- cubic MgZnSi in F-43m, cubic: AM05 (remark: doubtful) mixing energy relative to Mg2Si and Zn2Si in the Fm-3m structure -1.663 meV per atom
- SnO2 in I4/m: SOGGA enthalpy of formation -1.7 eV atom⁻¹; vs expt.: SnO2 (rutile, P42/mnm): formation enthalpy -138.8 kcal/mol
- monoclinic PbCO2Cl in C2/m, monoclinic, -2% (010) biaxial strain: r2SCAN meta-GGA computed lowest direct band-gap energy E_dir 3.435 eV
- W2IrRh in P4/mmm: r2SCAN meta-GGA unit cell dimension a 2.752 angstrom, c-axis length 7.802 angstrom, crystallographic density Dx 18.63 g/cm³, mean NN distance 2.752 angstrom